DFT results

| Formula | Space group | Case | observed | Theory | Remark | Result |
|---|---|---|---|---|---|---|
| CdGa4P4S | R3m | - | - | DD-PBE0 | - | theoretical E_g 2.17 eV |
| InGa2Zn | Pmmm, no. 47 | - | - | optB88-vdW | doubtful: it includes the strain energy of another functional's geometry | formation enthalpy 0.07 eV atom⁻¹ |
| BaYAu2 | P4/mmm, no. 123 | - | - | DFT (PBEsol) | - | formation enthalpy -0.75 eV atom⁻¹ |
| ZnSe | P6_3mc, no. 186 | on the lattice of ZnS | unstrained ZnSe (F-43m): static permittivity 9.2 (300 K) | r2SCAN meta-GGA | - | static k value 8.0 |
| kesterite CuAgZnSnSe4 | - | - | - | DFT (PBEsol) | - | formation enthalpy -0.33 eV atom⁻¹ |
| SrPt2Cd3 | P6/mmm, no. 191 | - | - | HSE06 hybrid DFT | without LO-TO splitting | ω_max(Γ) 197 cm⁻¹ |
| HfZrN2O | I4mm, no. 107 | - | - | PBEsol on HSE06 bands + spin-orbit coupling | - | orientation-averaged electron mobility at room temperature 183.1 cm2/V·s; electron mobility in the ab plane at room temperature 273.5 cm2/V·s; c-axis component of the electron mobility tensor at room temperature 2.124 cm2/V·s; hole mobility μ_h at room temperature (averaged over directions) 73.24 cm2/V·s; basal-plane hole mobility at room temperature 109.6 cm2/V·s; μ_h along c at room temperature 0.532 cm2/V·s |
| La3SnO | Pm-3m, no. 221 | +0.8% biaxial strain in the (001) plane | - | r2SCAN meta-GGA | - | D_calc 6.991 g/cc; mean nearest-neighbour distance 2.743 Å; min. La–1NN distance 2.516 Å; maximum first-shell La–neighbour separation r_max 2.551 Å; strain perpendicular to the (001) plane -0.546 % |
| BeZnSe2 | R3m, no. 160 | - | - | DFT (PBEsol) | - | theoretical lowest direct bandgap 2.233 eV |
| Sn3Ge5 | P-43m, no. 215 | - | - | vdW-DF-cx | - | V/N 27.8 Å3/atom |
| Mg4CdS5 | I-4m2, no. 119 | - | - | DFT-LDA | - | m_e* 0.24 m_0 |
| Y2C3N6 | C2/m | +2.4% biaxial strain in the (001) plane | - | DFT (PBEsol) | - | static k value 11.6 |
| β-Bi2Ti4O11 | - | - | Bi2Ti4O11 (monoclinic, C2/c): optical gap 3.24 eV (powder, UV-Vis diffuse reflectance) | HSE06 hybrid DFT | - | theoretical E_g 3.57 eV |
| Nb5MoSn2 | P-4m2 | - | - | DFT (PBEsol) | - | V/N 17.8 Å3/atom |
| ZrTe2S | P2_1/m, no. 11 | - | - | r2SCAN+D3(BJ)-ATM | - | electronic density of states near the Fermi level (within about 0.4 eV) 0.173 states/eV per atom |
| Cs2SrF4 | I4/mmm, no. 139 | -1% biaxial strain in the (001) plane | - | PET-OMAD-S+D3(BJ) (machine-learned potential) | - | frequency of the lowest Γ-point optical mode (negative values denote imaginary frequencies) 31.55 cm⁻¹ |